First-principles data

| crystal | space group | case | method | remark | result |
|---|---|---|---|---|---|
| NH$_{2}$ adsorbed on low-cristobalite SiO$_{2}$(101) with a surface Si–CH$_{3}$ density of 4.9 nm⁻² | - | 0.61 intact molecules per nm² | HSE06-D3//r²SCAN+rVV10 | not checked against measurements | adsorption energy (negative if bound) -0.25 eV |
| wurtzite ZnO:Si with 2.08% cation-site substitution and 2.08% of cation sites vacant for charge compensation | - | zero pressure, one Zn$_{46}$SiO$_{48}$ SQS | DFT (PBEsol) | the same calculation in HSE06 missed its lab check | calculated band gap (counting any defect levels) 0.67 eV |
| polar Pca2₁ ZrO$_{2}$ with cation-site fractions of 3.12% Lu and 3.12% Ta | - | zero pressure, one Zr$_{30}$LuTaO$_{64}$ SQS | HSE06 hybrid DFT | not checked against measurements | Hill bulk modulus 205 GPa; Hill shear modulus 108 GPa |
| gaseous BCl | - | name: boron monochloride | B2GP-PLYP-D3(BJ)//ωB97X-D3(BJ) | not checked against measurements; more diffuse functions might bind the anion more; the ion is at best metastable | adiabatic electron affinity -0.06 eV; anion vertical detachment energy 0.17 eV |
| the gas-phase ligand exchange ScCp2Cl + AlH3 → ScHCp2 + AlH2Cl | - | - | collision-limit rate theory on ωB97M-V//ωB97X-D3(BJ) | not checked against measurements; no saddle was found, and the real rate may be far lower; the pair may be trapped as a complex | log10 of an upper bound on the reaction probability per collision (100 °C, high-pressure limit) -6.5; log10 of an upper bound on the reaction probability per collision (200 °C, high-pressure limit) -5.0; log10 of an upper bound on the reaction probability per collision (300 °C, high-pressure limit) -4.0; log10 of an upper bound on the reaction probability per collision (400 °C, high-pressure limit) -3.3 |
| NH$_{2}$N* → NHN* + H* on the Mo/N-terminated β-Mo$_{2}$N(001) surface | - | - | harmonic transition-state theory on r²SCAN+rVV10//rev-vdW-DF2 | the same calculation in rev-vdW-DF2 missed its lab check on barriers | log10 of the forward rate constant in s⁻¹ (200 °C) 5.9; log10 of the forward rate constant in s⁻¹ (300 °C) 7.1; log10 of the forward rate constant in s⁻¹ (400 °C) 8.0; log10 of the backward rate constant in s⁻¹ (300 °C, per site at unit coverages) -0.6 |
| the reaction HCOOH* → HCOO* + H* on Rh(111) precovered with 6.0 Cl per nm² | - | 1.01 nm² cell | harmonic transition-state theory on RPBE//rev-vdW-DF2 | - | log10 of the backward rate constant in s⁻¹ (300 °C, per site at unit coverages) 9.0 |
| PtAl2 | Fm-3m | Al vacancy | RPBE + transition-state theory with r²SCAN vibrations | the same calculation in r2SCAN missed its lab check on diffusion in compounds | log10 of the defect's own diffusion coefficient in cm²/s at 300 °C -9.6 |
| H-passivated Si(100)-2×1 with each dimer atom bonded to one H | - | AsH3 adsorbed, 1.18 nm² surface unit cell, gas-phase pressure of 10 Pa | transition-state theory on ωB97M-V//r²SCAN+rVV10 | not checked against measurements | log10 of the equilibrium fractional coverage by the intact molecule, ignoring reactions (250 °C) -8.5 |
| one silver atom incorporated on the silicon sublattice in the outermost plane of the silicon-terminated (111) face of NiSi$_{2}$ | - | - | r²SCAN+rVV10 on rescaled rev-vdW-DF2 geometries | the same calculation in rev-vdW-DF2 missed its lab check on pure metals | substitution energy (Ag taken from solid Ag, Si returned to solid Si) 0.77 eV; segregation energy (from the like site 4.6 Å deep, negative if this site is favored) 0.07 eV |
| interstitial H at the coincidence interface of C54 TiSi2(001) with Ti-terminated TiN(111) | - | one solute atom per 1.38 nm², matched at 7:19 surface cells, rotated by 4.2°, TiN strained by -3.1% and -3.6%, with a the shortest axis and c the longest | r2SCAN meta-GGA | this method missed its lab check; an idealized interface, with no sites tried inside the TiN; may not be fully relaxed; the host has moments that may be an artifact; the interface was relaxed in a higher electronic state; the conductor would break within itself first | Rice-Wang change in the work of separation per solute atom (negative if embrittling) (solute on the TiN fracture surface) -0.76 eV; change in the work of separation per area (solute on the TiN fracture surface) -0.09 J/m² |
| layer of atomic bromine adsorbed on silicon-terminated HfSi(210) (cell axes ordered b < c < a) | - | 1.07 nm² surface supercell | optB88-vdW//rev-vdW-DF2 | not checked against measurements | mean formation energy per adsorbate (0.9 per nm², against Br2(g)) -2.34 eV; mean formation energy per adsorbate (1.9 per nm², against Br2(g)) -2.33 eV; mean formation energy per adsorbate (2.8 per nm², against Br2(g)) -2.30 eV; mean formation energy per adsorbate (3.7 per nm², against Br2(g)) -2.28 eV; mean formation energy per adsorbate (5.6 per nm², against Br2(g)) -2.13 eV; mean formation energy per adsorbate (6.5 per nm², against Br2(g)) -2.06 eV |
| TiN(100) (clean surface) | - | reaction [C2H3O2]* + Ru(dmbd)(CO)3 → [C2H3O2]Ru(dmbd)(CO)2* + CO (Ru(dmbd)(CO)3 = tricarbonyl(2,3-dimethylbutadiene)ruthenium) at a full inhibitor layer of acetic acid (bound by AcOH → C2H3O2* + ½ H2; 5.6 per nm²), 1.78 nm² surface unit cell, gas-phase pressure of 10 Pa | transition-state theory on r²SCAN+rVV10 | not checked against measurements; from a constrained structure, not a true saddle; its electronic state is in doubt; the final products' energy is unknown; with estimated vibrations | log10 of the net rate per site in s⁻¹, ignoring competing reactions (150 °C) -48.6; log10 of the net rate per site in s⁻¹, ignoring competing reactions (250 °C) -40.0; log10 of the net rate per site in s⁻¹, ignoring competing reactions (350 °C) -34.1 |
| the gas-phase abstraction Ir(MeCp)(cod) + CH3 → Ir(cyclo[CH2CH2CHCHCH2CHCHCH])(MeCp) + CH4 | - | cod: 1,5-cyclooctadiene | ωB97X-D3(BJ) | - | Hirshfeld charge on the Ir in the first product 0.19 e; C-H distance (new bond in the second product) 1.10 Å; C-H Mayer bond order (new bond in the second product) 1.00; Hirshfeld charge on the C in the second product -0.17 e |
| gas-phase reaction Ta(NEt2)5 + HF → TaF(NEt2)4 + HNEt2 | - | - | r²SCAN-D4//PBE0-D3(BJ) | not checked against measurements | reaction enthalpy at 298 K -130.8 kJ/mol |
| gaseous YCl2(NCO) | - | name: dichloro(isocyanato)yttrium | binary-encounter-Bethe (BEB) theory on Hartree-Fock orbitals with an ωB97M-V threshold | not checked against measurements; Hartree-Fock's electronic state may differ from DFT's | peak total electron-impact ionization cross section 13.8 Å²; electron energy at the peak of the ionization cross section 78 eV |